Computed values

Calculations on a neutral vacancy on the Se sublattice (4-fold site) in GaInSe3 [C2/m, no. 12] (pure-element reservoirs, 30-atom supercell) with r2SCAN+D3(BJ) yield a defect formation energy of 2.19 eV.

Calculations on a neutral Ga-on-N antisite in Ti4CuGaN2 [P-6m2] (32-atom cell, from the pure elements) with LDA (remark: doubtful: it includes the strain energy of another functional's geometry) yield a defect formation energy of 7.42 eV.

Calculations on a neutral native Bi interstitial in AgBiPd6 [P4/mmm, no. 123] (pure-element reservoirs, 32-atom supercell) with r2SCAN+SOC (remark: doubtful: it includes the strain energy of another functional's geometry) yield a defect formation energy of 3.42 eV.

With SevenNet-0 (machine-learned potential), we obtain for a neutral vacancy on the Ti sublattice in AsNi5Ti [P4/mmm, no. 123] (pure-element reservoirs, 28-atom supercell) a defect formation energy of 3.26 eV.

With OFR2, we obtain for a neutral Al vacancy in Cu5AlP [P4/mmm] (28-atom cell, from the pure elements) (remark: doubtful: it includes the strain energy of another functional's geometry) a defect formation energy of 2.02 eV.

With HSE06, we obtain for a neutral vacancy on the Se sublattice (site 5 of 7) in SSe7Zn8 [P3m1, no. 156] (pure-element reservoirs, 48-atom supercell) (remark: doubtful: it includes the strain energy of another functional's geometry) a defect formation energy of 3.78 eV.

Calculations on a neutral Pt vacancy in CoPtNiSi3 [R3m] (24-atom cell, from the pure elements) with mBEEF (remark: doubtful: it includes the strain energy of another functional's geometry) yield a defect formation energy of 2.16 eV.

Calculations on a neutral vacancy on the Ca sublattice (site 1 of 3) in Ca5MgS6 [C2/m, no. 12] (pure-element reservoirs, 36-atom supercell) with SevenNet-0 (machine-learned potential) yield a defect formation energy of 5.75 eV.

Calculations on a neutral interstitial H atom in Cu14InZn [P4/mmm, no. 123] (pure-element reservoirs, 32-atom supercell) with PET-MAD-S 1.6 (machine-learned potential) yield a defect formation energy of 0.29 eV.

With r2SCAN+D3(BJ)-ATM, we obtain for a neutral vacancy on the O sublattice (site 3 of 3) in AlBiO6Sr2 [P2_1/c, no. 14] (pure-element reservoirs, 40-atom supercell) (remark: doubtful: it includes the strain energy of another functional's geometry) a defect formation energy of 2.23 eV.

Calculations on a neutral vacancy on the Co sublattice in BCo6Sc2 [Fm-3m, no. 225] (pure-element reservoirs, 36-atom supercell) with MACE-MPA-0 (machine-learned potential) yield a defect formation energy of 1.12 eV.

Calculations on a neutral vacancy on the Ga sublattice (site 3 of 6) in AlGa6Sb7 [P1, no. 1] (pure-element reservoirs, 28-atom supercell) with r2SCAN+SOC (remark: doubtful: it includes the strain energy of another functional's geometry) yield a defect formation energy of 2.45 eV.

With PET-OMat-S (machine-learned potential), we obtain for a neutral La-on-Y antisite (site 3 of 3) in LaY5As6 [C2/m] (36-atom cell, from the pure elements) a defect formation energy of 0.15 eV.

Calculations on a neutral Mo vacancy in Mo3Ni2N [P4132] (24-atom cell, from the pure elements) with BEEF-vdW (remark: doubtful: it includes the strain energy of another functional's geometry) yield a defect formation energy of 2.11 eV.

Calculations on a neutral vacancy on the Yb sublattice in Cu4InYb [F-43m, no. 216] (pure-element reservoirs, 24-atom supercell) with r²SCAN (remark: doubtful) yield a defect formation energy of 2.45 eV.

Calculations on a neutral vacancy on the Si sublattice in Cu6LaSi2 [P4/mmm, no. 123] (pure-element reservoirs, 36-atom supercell) with r²SCAN yield a defect formation energy of 2.06 eV.

With r²SCAN, we obtain for a neutral vacancy on the Sc sublattice (site 1 of 2) in C2SbSc4Sn [P-6m2, no. 187] (pure-element reservoirs, 32-atom supercell) (remark: doubtful) a defect formation energy of 4.98 eV.

Calculations on a neutral P antisite on the As site (site 4 of 4) in As4Ga6InP3 [P1, no. 1] (pure-element reservoirs, 28-atom supercell) with PBEsol yield a defect formation energy of -0.16 eV.

Calculations on a neutral vacancy on the In sublattice (site 5 of 7) in AsGaIn7Sb7 [P1, no. 1] (pure-element reservoirs, 48-atom supercell) with SevenNet-0 (machine-learned potential) yield a defect formation energy of 1.93 eV.

With SevenNet-l3i5 (machine-learned potential), we obtain for a neutral vacancy on the Cu sublattice (4-fold site) in Ca2Cu4LaSi4 [Immm, no. 71] (pure-element reservoirs, 33-atom supercell) a defect formation energy of 1.10 eV.

Calculations on a neutral Hg antisite on the Zn site in F6Hg2OZn2 [Fd-3m, no. 227] (pure-element reservoirs, 44-atom supercell) with SevenNet-0 (machine-learned potential) yield a defect formation energy of 3.28 eV.

With HSE06, we obtain for a neutral Si antisite on the Ni site in Ca3Ni4Si4 [I-43m, no. 217] (pure-element reservoirs, 33-atom supercell) (remark: doubtful: it includes the strain energy of another functional's geometry) a defect formation energy of 0.83 eV.

Calculations on a neutral vacancy on the Bi sublattice in Ba2BiCuO6 [I4/mmm, no. 139] (pure-element reservoirs, 40-atom supercell) with PBEsol (remark: doubtful) yield a defect formation energy of 6.99 eV.

With r2SCAN+D3(BJ), we obtain for a neutral Ca vacancy in Ca2Zn4GeSi3 [P-4m2] (30-atom cell, from the pure elements) a defect formation energy of 3.12 eV.

Calculations on a neutral vacancy on the Mg sublattice (site 2 of 2) in Mg2PbS4Sn [P2/m, no. 10] (pure-element reservoirs, 32-atom supercell) with LDA (remark: doubtful: it includes the strain energy of another functional's geometry) yield a defect formation energy of 3.43 eV.

With LDA, we obtain for a neutral vacancy on the Au sublattice in AuCa2Ge4Ir3 [P-4m2, no. 115] (pure-element reservoirs, 40-atom supercell) (remark: doubtful: it includes the strain energy of another functional's geometry) a defect formation energy of 0.30 eV.

Calculations on a neutral vacancy on the P sublattice (next to 3 Al and 1 Ga) in Al2GaP3 [P6_3mc, no. 186] (pure-element reservoirs, 36-atom supercell) with WC (remark: doubtful: it includes the strain energy of another functional's geometry) yield a defect formation energy of 3.95 eV.

With LDA, we obtain for a neutral vacancy on the Rb sublattice in CuRb2S4Ta [Fddd, no. 70] (pure-element reservoirs, 32-atom supercell) (remark: doubtful: it includes the strain energy of another functional's geometry) a defect formation energy of 3.91 eV.

With LDA, we obtain for a neutral vacancy on the O sublattice (4-fold site) in lithium superoxide [P2_1/c, no. 14] (O-rich environment, 24 atoms per supercell) (remark: doubtful: it includes the strain energy of another functional's geometry) a defect formation energy of 1.77 eV.

Calculations on a neutral vacancy on the Ga sublattice (4-fold site) in Au4Ga3InSr2 [P-4m2, no. 115] (pure-element reservoirs, 30-atom supercell) with PBEsol yield a defect formation energy of 1.17 eV.

Calculations on a neutral Ba vacancy (9-fold site) in Ba2AlTe4 [P21/m] (28-atom cell, from the pure elements) with optB88-vdW (remark: doubtful: it includes the strain energy of another functional's geometry) yield a defect formation energy of 5.59 eV.

Calculations on a neutral native Pt interstitial in HfPtS6Ti [P3m1, no. 156] (pure-element reservoirs, 36-atom supercell) with r²SCAN (remark: doubtful: it includes the strain energy of another functional's geometry) yield a defect formation energy of 0.65 eV.